DFT results

Task: estimate the r²SCAN result for ScHfZr2N [P4/mmm].
Answer: real part of the dielectric function at 633 nm 0.26 and imaginary part of the dielectric function at 633 nm 14

Task: estimate the r²SCAN result for MnNiRhZn [F-43m].
Answer: real part of the dielectric function at 633 nm -4.3 and imaginary part of the dielectric function at 633 nm 19

Q: What does r²SCAN give for VGa12Al6 [R-3]?
A: The real part of the dielectric function at 633 nm is -19 and the imaginary part of the dielectric function at 633 nm is 40.

Task: estimate the r²SCAN result for La2Rh4Ge3 [Cmce].
Answer: real part of the dielectric function at 633 nm 5.6 and imaginary part of the dielectric function at 633 nm 20

Q: What does r²SCAN give for Nb5Se4 [I4/m]?
A: The real part of the dielectric function at 633 nm is 0.46 and the imaginary part of the dielectric function at 633 nm is 19.

Task: estimate the r²SCAN result for EuNi4B [P6/mmm].
Answer: real part of the dielectric function at 633 nm -1.1 and imaginary part of the dielectric function at 633 nm 24

Task: estimate the r²SCAN result for Sr2Pt3ZnAs4 [P-4m2].
Answer: real part of the dielectric function at 633 nm -2.4 and imaginary part of the dielectric function at 633 nm 9.7

Q: What does r²SCAN give for Ca2Y3Pt2 [C2/m]?
A: The real part of the dielectric function at 633 nm is -5.9 and the imaginary part of the dielectric function at 633 nm is 15.

Task: estimate the r²SCAN result for Sc2Ni3Si2 [Pbam].
Answer: real part of the dielectric function at 633 nm 0.72 and imaginary part of the dielectric function at 633 nm 24

Task: estimate the r²SCAN+rVV10 result for Pd2Bi3 [R-3c].
Answer: real part of the dielectric function at 633 nm -18 and imaginary part of the dielectric function at 633 nm 18

Task: estimate the r²SCAN result for Ca2N [Fd-3m].
Answer: real part of the dielectric function at 633 nm 4.6 and imaginary part of the dielectric function at 633 nm 0.74

Q: What does r²SCAN give for L12 HfRh3?
A: The real part of the dielectric function at 633 nm is -14 and the imaginary part of the dielectric function at 633 nm is 19.

Task: estimate the r²SCAN result for SrIrInGa [R3m].
Answer: real part of the dielectric function at 633 nm -7.0 and imaginary part of the dielectric function at 633 nm 14

Task: estimate the r²SCAN result for NiAgAu [P4/nmm].
Answer: real part of the dielectric function at 633 nm -13 and imaginary part of the dielectric function at 633 nm 13

Q: What does r²SCAN give for ScZr2Ru3 [P4/mmm]?
A: The real part of the dielectric function at 633 nm is 1.9 and the imaginary part of the dielectric function at 633 nm is 23.

Task: estimate the r²SCAN result for Ti3NiRhIrGa3 [P-6].
Answer: real part of the dielectric function at 633 nm 9.5 and imaginary part of the dielectric function at 633 nm 27

Task: estimate the r²SCAN+rVV10 result for In4GeSb2Po [I-42m].
Answer: real part of the dielectric function at 633 nm 11 and imaginary part of the dielectric function at 633 nm 14

Q: What does r²SCAN give for TbHg3 [P63/mmc]?
A: The real part of the dielectric function at 633 nm is -13 and the imaginary part of the dielectric function at 633 nm is 14.

Task: estimate the r²SCAN result for La3Mg7Pd4 [C2/m].
Answer: real part of the dielectric function at 633 nm -10 and imaginary part of the dielectric function at 633 nm 14

Q: What does r²SCAN give for LaMnNiC2 [I-4m2]?
A: The real part of the dielectric function at 633 nm is 2.3 and the imaginary part of the dielectric function at 633 nm is 18.

Q: What does r²SCAN give for ScTiNi4 [F-43m]?
A: The real part of the dielectric function at 633 nm is -21 and the imaginary part of the dielectric function at 633 nm is 23.

Q: What does r²SCAN give for Rh5Ge2As [Pbam]?
A: The real part of the dielectric function at 633 nm is 3.4 and the imaginary part of the dielectric function at 633 nm is 22.

Q: What does r²SCAN give for La6CoIrSn2 [C2/m]?
A: The real part of the dielectric function at 633 nm is 6.8 and the imaginary part of the dielectric function at 633 nm is 18.

Task: estimate the r²SCAN result for ScRhGa4 [Cmcm].
Answer: real part of the dielectric function at 633 nm -2.1 and imaginary part of the dielectric function at 633 nm 27

Task: estimate the r²SCAN result for YPd6Au6 [Immm].
Answer: real part of the dielectric function at 633 nm -6.6 and imaginary part of the dielectric function at 633 nm 18

Task: estimate the r²SCAN result for FeCo [Fd-3m].
Answer: real part of the dielectric function at 633 nm -6.5 and imaginary part of the dielectric function at 633 nm 21

Task: estimate the r²SCAN result for NiAuAs2 [P-3m1].
Answer: real part of the dielectric function at 633 nm -11 and imaginary part of the dielectric function at 633 nm 24

Q: What does r²SCAN give for fluorite-type PtGa2 [Fm-3m]?
A: The real part of the dielectric function at 633 nm is -15 and the imaginary part of the dielectric function at 633 nm is 5.7.

Q: What does r²SCAN+rVV10 give for TaS2 [P63/mmc]?
A: The real part of the dielectric function at 633 nm is 8.4 and the imaginary part of the dielectric function at 633 nm is 2.4.

Task: estimate the r²SCAN result for MnFe2Ru [I4/mmm].
Answer: real part of the dielectric function at 633 nm 12 and imaginary part of the dielectric function at 633 nm 35

Q: What does r²SCAN+rVV10 give for Sn3Sb8 [R-3m]?
A: The real part of the dielectric function at 633 nm is -37 and the imaginary part of the dielectric function at 633 nm is 32.

Q: What does r²SCAN give for antiperovskite Ho3InN?
A: The real part of the dielectric function at 633 nm is 7.4 and the imaginary part of the dielectric function at 633 nm is 29.